1. bromine-terminated Si(001)-2×1 surface, reaction H2(g) + Br* → H* + HBr(g) (exchange with a surface group; the two bonds swap partners) at a surface Si atom, surface cell area 2.36 nm²: transition-state theory on RPBE//r2SCAN+rVV10 (remark: not checked against measurements) log₁₀ of the rate of crossing the barrier from the gas, per free site, in s⁻¹, at p = 1 Torr and T = 400 °C -14.1, log₁₀ of the rate of crossing the barrier from the gas, per free site, in s⁻¹, at p = 1 Torr and T = 600 °C -9.9, log₁₀ of the rate of crossing the barrier from the gas, per free site, in s⁻¹, at p = 1 Torr and T = 800 °C -7.3, log₁₀ of the rate of crossing the barrier from the gas, per free site, in s⁻¹, at p = 1 Torr and T = 1000 °C -5.5